First-principles data

Calculations on gaseous MoCl2I (name: dichloroiodomolybdenum) with G0W0@ωB97X-D3(BJ)//ωB97X-D3(BJ) (remark: not checked against measurements) yield a binding energy of occupied level 7, counted from the highest, with levels of like energy grouped of 11.7 eV, a binding energy of occupied level 8, counted from the highest, with levels of like energy grouped of 12.2 eV, a binding energy of occupied level 9, counted from the highest, with levels of like energy grouped of 12.7 eV, a binding energy of occupied level 10, counted from the highest, with levels of like energy grouped of 12.8 eV, a binding energy of occupied level 11, counted from the highest, with levels of like energy grouped of 13.0 eV and a binding energy of occupied level 12, counted from the highest, with levels of like energy grouped of 13.3 eV. Calculations on gaseous HfCl(OH) (name: chloro(hydroxo)hafnium) with G0W0@ωB97X-D3(BJ)//ωB97X-D3(BJ) (remark: not checked against measurements; the spin-orbit correction may lower a closed shell slightly too much) yield a binding energy of occupied level 7, counted from the highest, with levels of like energy grouped of 30.5 eV. Calculations on gaseous SeMeBr (name: bromo(methyl)selenium) with G0W0@ωB97X-D3(BJ)//ωB97X-D3(BJ) (remark: not checked against measurements) yield a binding energy of occupied level 7, counted from the highest, with levels of like energy grouped of 20.4 eV, a binding energy of occupied level 8, counted from the highest, with levels of like energy grouped of 23.6 eV and a binding energy of occupied level 9, counted from the highest, with levels of like energy grouped of 25.3 eV. Calculations on gaseous Hf(NH2)3 (name: triamidohafnium) with G0W0@ωB97X-D3(BJ)//ωB97X-D3(BJ) (remark: not checked against measurements) yield a binding energy of occupied level 7, counted from the highest, with levels of like energy grouped of 25.5 eV and a binding energy of occupied level 8, counted from the highest, with levels of like energy grouped of 39.4 eV.